r2SCAN gives the 24 Ga atoms in a-InGaZnO4 model prepared by cooling at 3 K/ps (undefected host, quenched structure no. 7) (remark: not checked against measurements; a learned potential made the glass) a mean initial-state 1s binding energy of the 17 Ga atoms bound to 4 O minus that of all Ga atoms of 0.01 eV and a mean initial-state 1s binding energy of the 7 Ga atoms bound to 5 O minus that of all Ga atoms of -0.03 eV. r2SCAN predicts that the 12 Ga atoms in amorphous In-Ga-Zn-O (In:Ga:Zn = 3:1:2) (undefected host, quenched structure no. 6) (remark: not checked against measurements; a learned potential made the glass) has a mean initial-state 1s binding energy of the 8 Ga atoms bound to 4 O minus that of all Ga atoms of 0.07 eV and a mean initial-state 1s binding energy of the 4 Ga atoms bound to 5 O minus that of all Ga atoms of -0.15 eV. r2SCAN gives the 28 Ga atoms in amorphous In-Ga-Zn-O (In:Ga:Zn = 2:2:1) (undefected host, quenched structure no. 2) (remark: not checked against measurements; a learned potential made the glass) a mean initial-state 1s binding energy of the 21 Ga atoms bound to 4 O minus that of all Ga atoms of 0.03 eV and a mean initial-state 1s binding energy of the 7 Ga atoms bound to 5 O minus that of all Ga atoms of -0.09 eV. r2SCAN predicts that the 36 Ga atoms in amorphous In-Ga-Zn-O (In:Ga:Zn = 1:3:2) (undefected host, quenched structure no. 5) (remark: not checked against measurements; a learned potential made the glass) has a mean initial-state 1s binding energy of the 28 Ga atoms bound to 4 O minus that of all Ga atoms of 0.03 eV and a mean initial-state 1s binding energy of the 7 Ga atoms bound to 5 O minus that of all Ga atoms of -0.11 eV. r2SCAN predicts that the 14 Ga atoms in amorphous In-Ga-Zn oxide (In:Ga:Zn = 3:1:1) (defect-free, quenched sample 2) (remark: not checked against measurements; a learned potential made the glass) has a mean initial-state 1s binding energy of the 7 Ga atoms bound to 4 O minus that of all Ga atoms of 0.03 eV and a mean initial-state 1s binding energy of the 7 Ga atoms bound to 5 O minus that of all Ga atoms of -0.03 eV. r2SCAN gives the 18 Ga atoms in amorphous In-Ga-Zn-O (In:Ga:Zn = 2:1:1) (undefected host, quenched structure no. 6) (remark: not checked against measurements; a learned potential made the glass) a mean initial-state 1s binding energy of the 13 Ga atoms bound to 4 O minus that of all Ga atoms of 0.01 eV and a mean initial-state 1s binding energy of the 5 Ga atoms bound to 5 O minus that of all Ga atoms of -0.02 eV. r2SCAN gives the 36 Ga atoms in amorphous Ga-Zn oxide (Ga:Zn = 1:1) (defect-free, quenched sample 2) (remark: not checked against measurements; a learned potential made the glass) a mean initial-state 1s binding energy of the 27 Ga atoms bound to 4 O minus that of all Ga atoms of 0.00 eV and a mean initial-state 1s binding energy of the 9 Ga atoms bound to 5 O minus that of all Ga atoms of 0.01 eV. r2SCAN predicts that the 12 Ga atoms in amorphous In-Ga-Zn oxide (In:Ga:Zn = 1:1:4) (defect-free, quenched sample 1) (remark: not checked against measurements; a learned potential made the glass) has a mean initial-state 1s binding energy of the 11 Ga atoms bound to 4 O minus that of all Ga atoms of 0.00 eV. r2SCAN predicts that the 48 Ga atoms in amorphous In-Ga-Zn-O (In:Ga:Zn = 1:4:1) (undefected host, quenched structure no. 1) (remark: not checked against measurements; a learned potential made the glass) has a mean initial-state 1s binding energy of the 30 Ga atoms bound to 4 O minus that of all Ga atoms of 0.05 eV, a mean initial-state 1s binding energy of the 15 Ga atoms bound to 5 O minus that of all Ga atoms of -0.04 eV and a mean initial-state 1s binding energy of the 3 Ga atoms bound to 6 O minus that of all Ga atoms of -0.31 eV. r2SCAN predicts that the 72 Ga atoms in amorphous-phase Ga2O3 (undefected host, quenched structure no. 2) (remark: not checked against measurements; a learned potential made the glass) has a mean initial-state 1s binding energy of the 32 Ga atoms bound to 4 O minus that of all Ga atoms of 0.07 eV, a mean initial-state 1s binding energy of the 35 Ga atoms bound to 5 O minus that of all Ga atoms of -0.05 eV and a mean initial-state 1s binding energy of the 5 Ga atoms bound to 6 O minus that of all Ga atoms of -0.06 eV. r2SCAN gives the 12 Ga atoms in amorphous In-Ga-Zn-O (In:Ga:Zn = 4:1:1) (undefected host, quenched structure no. 4) (remark: not checked against measurements; a learned potential made the glass) a mean initial-state 1s binding energy of the 3 Ga atoms bound to 4 O minus that of all Ga atoms of 0.10 eV, a mean initial-state 1s binding energy of the 6 Ga atoms bound to 5 O minus that of all Ga atoms of -0.03 eV and a mean initial-state 1s binding energy of the 3 Ga atoms bound to 6 O minus that of all Ga atoms of -0.05 eV. r2SCAN gives the 36 Ga atoms in a-In-Ga-O (cation ratio In:Ga = 1:1) (undefected host, quenched structure no. 3) (remark: not checked against measurements; a learned potential made the glass) a mean initial-state 1s binding energy of the 23 Ga atoms bound to 4 O minus that of all Ga atoms of 0.03 eV and a mean initial-state 1s binding energy of the 11 Ga atoms bound to 5 O minus that of all Ga atoms of -0.04 eV.